When boundary diffusion of Si in hcp Ru along the (11-23)[1-100] symmetric tilt boundary is calculated with RPBE (remark: the same calculation in r2SCAN missed its lab check), the Si–V pair migration energy along [1-100] (Ru sites) is 1.34 eV, the Si–V pair migration energy along [11-2-2] (Ru sites) is 1.34 eV, the barrier to silicon migration by an interstitial or interstitialcy mechanism along [1-100] is 0.89 eV and the barrier to silicon migration by an interstitial or interstitialcy mechanism along [11-2-2] is 1.92 eV.